Computed values

Calculations on a Ga atom (with a share of the trapped electrons; neighbours O at 1.89, 1.89 and 1.95 Å; nearest metal Zn at 2.53 Å; 1.45 Å from the defect) at an O vacancy (charge 0; the missing O was bonded to 1 In, 1 Ga and 2 Zn; nearest metals Ga at 1.5 Å, Zn at 1.8 Å, In at 2.3 Å, Zn at 2.6 Å and Ga at 3.4 Å) in non-crystalline InGaZnO4 formed by cooling at 270 kelvin per picosecond with LAK ΔSCF on r²SCAN geometries (remark: not checked against measurements; a learned potential made the glass; the structure isn't a minimum in HSE06; includes a lasting rearrangement of the glass) yield a Ga 2p core-level binding energy shift relative to the Ga average in the defect-free film of -0.91 eV.
Calculations on a sulfur-for-oxygen substitution next to an oxygen interstitial (S_O–O_i) in monoclinic Ga2O3 (charge 0, on the O site with 3 Ga at 1.84 to 1.94 Å, atom: Ga with 3 O at 1.81 to 1.82 Å and 1 S at 2.25 Å, 2.3 Å from the defect) with r²SCAN ΔSCF (remark: such values missed their lab check, which had only other elements) yield a Ga 2p XPS chemical shift vs. the equivalent site in the defect-free crystal of 0.40 eV, a ΔEB(Ga 2p) relative to the perfect-crystal Ga site average of 0.44 eV, an initial-state Ga 2p binding-energy shift with respect to the corresponding site in the pristine crystal of 0.70 eV and a screening contribution to the Ga 2p binding-energy shift with respect to the corresponding site in the pristine crystal of -0.30 eV.